First-principles data

[r2SCAN] a-InGaZnO4, In atom (neighbours O at 2.06, 2.07, 2.16, 2.22 and 2.25 Å; nearest metal In at 3.15 Å; 4.41 Å from the defect) at an O vacancy (charge +1; the missing O was bonded to 1 In, 1 Ga and 1 Zn; nearest metals Ga at 1.7 Å, Zn at 2.1 Å, In at 2.2 Å, Zn at 2.8 Å and Zn at 3.0 Å) (remark: not checked against measurements; a learned potential made the glass; this method's Ga and In couplings were 30 to 70% too small in two measured radicals; the isotropic part lacks core polarization; this form is never the stable one in HSE06): isotropic ¹¹⁵In HFCC = 63.1 MHz, ¹¹⁵In HFCC (smallest-magnitude principal component) = 61.0 MHz, intermediate-magnitude principal value of the ¹¹⁵In hyperfine tensor = 61.2 MHz, principal hyperfine parameter A_ii of ¹¹⁵In (largest in magnitude) = 67.0 MHz